Calculated properties

a single Ru adatom on Hf(0001); PBEsol; shortest interatomic distance to Hf at the top of the lowest hopping barrier 2.47 angstrom; adatom z coordinate at the saddle point of the easiest hop, with the clean surface's topmost atom at z = 0 1.71 angstrom; absolute value of the Hirshfeld-projected spin moment on the adatom, easiest-hop TS 0.00 μ_B